Calculated properties

Q: What does r2SCAN give for P impurity at the bcc-Mo Σ19(116)[1$\bar{1}$0] STGB (0.61 nm² per solute atom) (remark: not checked against measurements)?
A: The surface binding energy of the solute relative to a substitutional site in bulk Mo, negative for binding, for the site inherited from the cleaved boundary is -3.10 eV.

Q: What does r2SCAN give for zinc at the coincidence-lattice interface between the (001) faces of Mo and TiN (solute coverage 1 atom per 0.79 nm², 8:9 coincidence cell, 45° rotation, TiN strained -0.7% and -0.7%) (remark: not checked against measurements; an idealized interface, with no sites tried inside the TiN)?
A: The free-surface segregation energy of a solute from a substitutional site in bulk Mo to the Mo fracture surface (negative if bound) is -1.71 eV.

Task: estimate the r2SCAN result for Nb at the Mo(110)/TaN(0001) coincidence interface with Ta-terminated WC-type TaN (solute coverage 1 atom per 1.05 nm², 15:14 coincidence cell, 0.4° rotation, TaN strained 1.4% and -0.7%) (remark: not checked against measurements; an idealized interface, with no sites tried inside the TaN; the host has moments that may be an artifact).
Answer: free-surface segregation energy of a solute from a substitutional site in bulk Mo to the Mo fracture surface (negative if bound) -0.20 eV